Computed values

## tetragonal KAuSe₂ (P4/mbm, no. 127), free holes
r2SCAN with spin–orbit coupling results
remark: The undoped crystal's own electrons and holes change the coefficient by 10 μV/K or more up to 10¹⁹ per cm³ at 900 K, and the second set's often at heavier doping and lower temperature too. Those values, of which some even have their sign reversed, hang on the gap, and on giving electrons and holes the same relaxation time. r2SCAN usually makes a gap too narrow. HSE06 gives these bands a gap of 1.60 eV
highest power factor over relaxation time (300 K): 7.6 ×10¹⁰ W/(m K² s)
highest power factor over relaxation time (600 K): 27 ×10¹⁰ W/(m K² s)
highest power factor over relaxation time (900 K): 44 ×10¹⁰ W/(m K² s)

## tetragonal La₂EuS₄ (I4̄2d, no. 122), at 600 K
r2SCAN results
frequency below which heat is carried (50%): 36 cm-1
frequency below which heat is carried (90%): 96 cm-1

## haydeeite (Cu₃Mg(OH)₆Cl₂), at 300 K
r2SCAN+rVV10 results
lattice thermal conductivity (a): 6.1 W/(m K)
lattice thermal conductivity (b): 6.1 W/(m K)
lattice thermal conductivity (c): 2.2 W/(m K)

## ScAg2 (I4/mmm)
r2SCAN results
remark: without LO-TO splitting
highest zone-center phonon: 213 cm-1